DFT results

Q: What does DFT-PBEsol give for ordered CrGe₂Se₀.₅Te₂.₅ (C2/m, #12)?
A: The ⟨d⟩ from the Cr site to its 6 NNs is 2.783 Å.

Q: What does DFT-r2SCAN give for Cr₂P₂O₇ (P2₁/c, #14)?
A: The ⟨d⟩ from the Cr site to its 6 NNs is 2.222 Å.